Simulation summary

Ba₂CdSbP in Cmc2₁ by r²SCAN+rVV10 → magnetic moment 0.0 Bohr magnetons per atom
Sc₆TeO₁₂ in R3̄ by HSEsol → magnetic moment 0.0 Bohr magnetons per atom
Co₃Ge₂O₅Cl₄ in Cm by r²SCAN+U+rVV10 (remark: the magnetic order is undecided) → magnetic moment 0.6 Bohr magnetons per atom
YNbN₂ in P6₃/mmc by HSEsol → magnetic moment 0.0 Bohr magnetons per atom
Nb₂OsB₂ in P4/mnc by DFT-r2SCAN → magnetic moment 0.0 Bohr magnetons per atom
LaTh₃Al₈ in Cmcm by DFT-r2SCAN → magnetic moment 0.0 Bohr magnetons per atom
Ge₂Si in P4₂/ncm by r²SCAN+rVV10 → magnetic moment 0.0 Bohr magnetons per atom
IrAg₇₁Al₈ in P4/m by DFT-r2SCAN → magnetic moment 0.0 Bohr magnetons per atom
2H-LiTaS₂ by DFT-r2SCAN → magnetic moment 0.0 Bohr magnetons per atom
ZnAlCrS₄ in P4₁22 by DFT-r2SCAN → magnetic moment 0.0 Bohr magnetons per atom
Zn₄Be₁₂Se₁₅ in I4̄3m by r²SCAN+rVV10 → magnetic moment 0.0 Bohr magnetons per atom
Ba₂GdO₃I in P4/nmm by r²SCAN+rVV10 → magnetic moment 0.0 Bohr magnetons per atom
LiSc3O4 in I4/mmm by DFT-r2SCAN → magnetic moment 0.0 Bohr magnetons per atom
FeCo₅Ge₃ in P6₃/mcm by DFT-r2SCAN → magnetic moment 0.5 Bohr magnetons per atom
W3TcSi8 in P4/mmm by DFT-r2SCAN → magnetic moment 0.0 Bohr magnetons per atom
CdS₂ in P2₁/c by r²SCAN+rVV10 → magnetic moment 0.0 Bohr magnetons per atom